H in place of one Ru atom 4.2 Å below the Al/Ru-terminated RuAl(110) surface, H sits at the side of the vacancy, whose formation is included / rev-vdW-DF2 / height of H relative to the top atomic plane of the clean surface: -3.34 Å / off-site relaxation distance of hydrogen: 1.29 Å / shortest H–Ru distance: 1.65 Å / net Bader charge of H: -0.44 e / maximum host-atom displacement: 0.05 Å